Computed values

At the r2SCAN level, YCo$_3$Sn$_2$ [P6/mmm] shows a number of 5p electrons per tin atom in filled states of 3.0 and a centroid of the occupied Sn 5p PDOS (E$_F$ = 0) of -3.75 eV.
According to r2SCAN, HfNb2Ge2 [P4/mbm] has a number of 5d electrons per hafnium atom in filled states of 3.0, a centroid of the occupied Hf 5d PDOS (E$_F$ = 0) of -2.44 eV, a number of 4d electrons per niobium atom in filled states of 4.4, a centroid of the occupied Nb 4d PDOS (E$_F$ = 0) of -2.61 eV, a number of 4s electrons per germanium atom in filled states of 1.2 and a centroid of the occupied Ge 4s PDOS (E$_F$ = 0) of -9.99 eV.
According to r2SCAN+rVV10, Am$_4$O$_3$Br$_4$ [Pmm2] has a number of 4p electrons per bromine atom in filled states of 5.2 and a centroid of the occupied Br 4p PDOS (E$_F$ = 0) of -4.16 eV.
According to r2SCAN+rVV10, Cs2USe3 [C2/m] has a number of 5p electrons per cesium atom in filled states of 6.0, a centroid of the occupied Cs 5p PDOS (E$_{VBM}$ = 0) of -8.67 eV, a number of 6d electrons per uranium atom in filled states of 2.3, a number of 5f electrons per uranium atom in filled states of 2.9, a centroid of the occupied U 5f PDOS (E$_{VBM}$ = 0) of -0.62 eV and a number of 4p electrons per selenium atom in filled states of 4.8.
According to r2SCAN, Na$_6$(SO$_4$)$_2$IF [Fm-3m] has a number of 3p electrons per sulfur atom in filled states of 1.2, a centroid of the occupied S 3p PDOS (E$_{VBM}$ = 0) of -5.76 eV, a number of 5p electrons per iodine atom in filled states of 5.7, a centroid of the occupied I 5p PDOS (E$_{VBM}$ = 0) of -0.75 eV, a number of 2p electrons per oxygen atom in filled states of 5.0 and a centroid of the occupied O 2p PDOS (E$_{VBM}$ = 0) of -2.40 eV.
According to r2SCAN+U, CeWO4Br [Pc] has a number of 5d electrons per cerium atom in filled states of 1.1, a centroid of the occupied Ce 5d PDOS (E$_{VBM}$ = 0) of -4.56 eV, a number of 4f electrons per cerium atom in filled states of 1.2, a centroid of the occupied Ce 4f PDOS (E$_{VBM}$ = 0) of -0.25 eV, a number of 5d electrons per tungsten atom in filled states of 3.0 and a centroid of the occupied W 5d PDOS (E$_{VBM}$ = 0) of -6.20 eV.
According to r2SCAN+U, K4NpO2(SO4)2Cl [P2/c] has a number of 3p electrons per potassium atom in filled states of 6.0, a centroid of the occupied K 3p PDOS (E$_{VBM}$ = 0) of -12.23 eV, a number of 6d electrons per neptunium atom in filled states of 1.5, a centroid of the occupied Np 6d PDOS (E$_{VBM}$ = 0) of -4.16 eV, a number of 5f electrons per neptunium atom in filled states of 3.9 and a centroid of the occupied Np 5f PDOS (E$_{VBM}$ = 0) of -1.14 eV.
At the r2SCAN+rVV10 level, Na$_6$AgBr$_8$ [Fm-3m] shows a number of 4d electrons per silver atom in filled states of 9.7, a centroid of the occupied Ag 4d PDOS (E$_F$ = 0) of -3.20 eV, a number of 4p electrons per bromine atom in filled states of 5.7 and a centroid of the occupied Br 4p PDOS (E$_F$ = 0) of -1.88 eV.
According to r2SCAN, Zr$_2$Ni$_9$Ge [P4/mmm] has a number of 4d electrons per zirconium atom in filled states of 3.3, a centroid of the occupied Zr 4d PDOS (E$_F$ = 0) of -3.35 eV, a number of 3d electrons per nickel atom in filled states of 8.9, a centroid of the occupied Ni 3d PDOS (E$_F$ = 0) of -2.19 eV, a number of 4s electrons per germanium atom in filled states of 1.5 and a centroid of the occupied Ge 4s PDOS (E$_F$ = 0) of -10.05 eV.
At the r2SCAN level, BaSnO$_3$ [C2/c] shows a number of 2p electrons per oxygen atom in filled states of 5.2 and a centroid of the occupied O 2p PDOS (E$_{VBM}$ = 0) of -1.74 eV.
At the r2SCAN level, Cu$_3$SnSe$_3$S [Cm] shows a number of 3d electrons per copper atom in filled states of 9.7, a centroid of the occupied Cu 3d PDOS (E$_F$ = 0) of -2.15 eV, a number of 5s electrons per tin atom in filled states of 1.3, a centroid of the occupied Sn 5s PDOS (E$_F$ = 0) of -8.24 eV, a number of 5p electrons per tin atom in filled states of 2.0 and a number of 4p electrons per selenium atom in filled states of 4.7.
At the r2SCAN+U level, TlUCl$_4$ [C2/c] shows a number of 3p electrons per chlorine atom in filled states of 5.4 and a centroid of the occupied Cl 3p PDOS (E$_{VBM}$ = 0) of -3.65 eV.
According to r2SCAN, RbPbNpO6 [Imma] has a number of 4p electrons per rubidium atom in filled states of 6.0, a centroid of the occupied Rb 4p PDOS (E$_{VBM}$ = 0) of -9.35 eV, a number of 6s electrons per lead atom in filled states of 1.0, a centroid of the occupied Pb 6s PDOS (E$_{VBM}$ = 0) of -6.87 eV, a number of 6p electrons per lead atom in filled states of 0.8 and a centroid of the occupied Pb 6p PDOS (E$_{VBM}$ = 0) of -3.46 eV.
At the r2SCAN level, Y12Co6Pb [Im-3] shows a number of 4d electrons per yttrium atom in filled states of 2.1, a centroid of the occupied Y 4d PDOS (E$_F$ = 0) of -1.48 eV, a number of 3d electrons per cobalt atom in filled states of 7.9, a centroid of the occupied Co 3d PDOS (E$_F$ = 0) of -1.77 eV, a number of 6s electrons per lead atom in filled states of 1.5 and a centroid of the occupied Pb 6s PDOS (E$_F$ = 0) of -8.79 eV.
According to r2SCAN, Pt$_2$AgZn [R-3m] has a number of 5d electrons per platinum atom in filled states of 9.2, a centroid of the occupied Pt 5d PDOS (E$_F$ = 0) of -3.29 eV, a number of 4d electrons per silver atom in filled states of 9.9, a centroid of the occupied Ag 4d PDOS (E$_F$ = 0) of -4.77 eV, a number of 3d electrons per zinc atom in filled states of 10 and a centroid of the occupied Zn 3d PDOS (E$_F$ = 0) of -7.66 eV.
According to r2SCAN+rVV10, Na2SnBr5 [Cmcm] has a number of 5s electrons per tin atom in filled states of 1.6, a centroid of the occupied Sn 5s PDOS (E$_F$ = 0) of -6.44 eV, a number of 5p electrons per tin atom in filled states of 1.7, a number of 4p electrons per bromine atom in filled states of 5.5 and a centroid of the occupied Br 4p PDOS (E$_F$ = 0) of -2.63 eV.
At the r2SCAN level, Sc$_2$NiP$_2$ [P6$_3$/mmc] shows a number of 3d electrons per scandium atom in filled states of 1.8, a centroid of the occupied Sc 3d PDOS (E$_F$ = 0) of -2.74 eV, a number of 3d electrons per nickel atom in filled states of 8.9, a centroid of the occupied Ni 3d PDOS (E$_F$ = 0) of -2.11 eV, a number of 3p electrons per phosphorus atom in filled states of 4.1 and a centroid of the occupied P 3p PDOS (E$_F$ = 0) of -3.55 eV.
At the r2SCAN level, MnNiPdPt [Pmmm] shows a number of 3d electrons per manganese atom in filled states of 5.5, a centroid of the occupied Mn 3d PDOS (E$_F$ = 0) of -2.70 eV, a number of 3d electrons per nickel atom in filled states of 8.8, a centroid of the occupied Ni 3d PDOS (E$_F$ = 0) of -1.74 eV, a number of 4d electrons per palladium atom in filled states of 9.3 and a centroid of the occupied Pd 4d PDOS (E$_F$ = 0) of -3.25 eV.
According to r2SCAN, Y$_3$ScSe$_4$ [Cmmm] has a number of 4d electrons per yttrium atom in filled states of 2.2, a number of 3d electrons per scandium atom in filled states of 2.0, a centroid of the occupied Sc 3d PDOS (E$_F$ = 0) of -2.93 eV, a number of 4p electrons per selenium atom in filled states of 4.6 and a centroid of the occupied Se 4p PDOS (E$_F$ = 0) of -5.32 eV.
According to r2SCAN, Co$_4$GeN [C2/c] has a number of 2p electrons per nitrogen atom in filled states of 4.2 and a centroid of the occupied N 2p PDOS (E$_F$ = 0) of -7.43 eV.
At the r2SCAN level, CuMnCr$_4$Se$_8$ [F-43m] shows a number of 3d electrons per copper atom in filled states of 9.7, a centroid of the occupied Cu 3d PDOS (E$_F$ = 0) of -1.99 eV, a number of 3d electrons per manganese atom in filled states of 5.3, a centroid of the occupied Mn 3d PDOS (E$_F$ = 0) of -3.36 eV, a number of 3d electrons per chromium atom in filled states of 4.7 and a centroid of the occupied Cr 3d PDOS (E$_F$ = 0) of -2.20 eV.
At the r2SCAN level, CaLaPt$_8$B$_2$ [P6/mmm] shows a number of 2p electrons per boron atom in filled states of 2.6 and a centroid of the occupied B 2p PDOS (E$_F$ = 0) of -5.39 eV.
According to r2SCAN, double perovskite Ba$_2$HoRuO$_6$ has a number of 2p electrons per oxygen atom in filled states of 5.0 and a centroid of the occupied O 2p PDOS (E$_{VBM}$ = 0) of -2.56 eV.
According to r2SCAN, ScZnIn [Imm2] has a number of 3d electrons per scandium atom in filled states of 2.0, a centroid of the occupied Sc 3d PDOS (E$_F$ = 0) of -1.62 eV, a number of 3d electrons per zinc atom in filled states of 9.9, a centroid of the occupied Zn 3d PDOS (E$_F$ = 0) of -7.61 eV, a number of 5s electrons per indium atom in filled states of 1.3 and a centroid of the occupied In 5s PDOS (E$_F$ = 0) of -6.28 eV.
At the r2SCAN level, Ti$_6$NbBi [Amm2] shows a number of 6p electrons per bismuth atom in filled states of 3.8 and a centroid of the occupied Bi 6p PDOS (E$_F$ = 0) of -3.93 eV.
According to r2SCAN+rVV10, Ca3BN2I3 [R32] has a number of 2p electrons per boron atom in filled states of 1.5, a centroid of the occupied B 2p PDOS (E$_{VBM}$ = 0) of -2.63 eV, a number of 2p electrons per nitrogen atom in filled states of 4.5, a centroid of the occupied N 2p PDOS (E$_{VBM}$ = 0) of -1.75 eV, a number of 5p electrons per iodine atom in filled states of 5.7 and a centroid of the occupied I 5p PDOS (E$_{VBM}$ = 0) of -1.61 eV.
According to r2SCAN, Cr4Ni15Ga [P4/mmm] has a number of 4p electrons per gallium atom in filled states of 2.6 and a centroid of the occupied Ga 4p PDOS (E$_F$ = 0) of -4.41 eV.
According to r2SCAN+rVV10, C$_{10}$H$_{14}$N$_8$NiO$_2$ [C2/m] has a number of 3d electrons per nickel atom in filled states of 8.2, a centroid of the occupied Ni 3d PDOS (E$_{VBM}$ = 0) of -1.47 eV, a number of 2p electrons per carbon atom in filled states of 2.5, a centroid of the occupied C 2p PDOS (E$_{VBM}$ = 0) of -5.50 eV, a number of 2p electrons per oxygen atom in filled states of 4.7 and a centroid of the occupied O 2p PDOS (E$_{VBM}$ = 0) of -3.95 eV.
At the r2SCAN+U level, CsCeF$_4$ [Pnma] shows a number of 5p electrons per cesium atom in filled states of 5.9, a centroid of the occupied Cs 5p PDOS (E$_{VBM}$ = 0) of -8.50 eV, a number of 5d electrons per cerium atom in filled states of 0.9, a centroid of the occupied Ce 5d PDOS (E$_{VBM}$ = 0) of -5.90 eV, a number of 4f electrons per cerium atom in filled states of 1.2 and a centroid of the occupied Ce 4f PDOS (E$_{VBM}$ = 0) of -0.31 eV.
At the r2SCAN+U level, Ac$_2$MgCrO$_6$ [P2$_1$/c] shows a number of 3d electrons per chromium atom in filled states of 3.9, a centroid of the occupied Cr 3d PDOS (E$_{VBM}$ = 0) of -3.09 eV, a number of 6d electrons per actinium atom in filled states of 1.1, a centroid of the occupied Ac 6d PDOS (E$_{VBM}$ = 0) of -3.10 eV, a number of 5f electrons per actinium atom in filled states of 0.4 and a centroid of the occupied Ac 5f PDOS (E$_{VBM}$ = 0) of -2.68 eV.
According to r2SCAN+rVV10, Sr$_4$AuBi$_2$Sb$_2$ [C2/m] has a number of 5d electrons per gold atom in filled states of 9.8, a centroid of the occupied Au 5d PDOS (E$_F$ = 0) of -5.34 eV, a number of 6s electrons per bismuth atom in filled states of 1.9, a centroid of the occupied Bi 6s PDOS (E$_F$ = 0) of -10.86 eV, a number of 6p electrons per bismuth atom in filled states of 4.1 and a centroid of the occupied Bi 6p PDOS (E$_F$ = 0) of -2.36 eV.
According to r2SCAN, Zr$_2$Pd$_2$Cu$_2$InGa [P-4m2] has a number of 4p electrons per gallium atom in filled states of 2.6 and a centroid of the occupied Ga 4p PDOS (E$_F$ = 0) of -3.01 eV.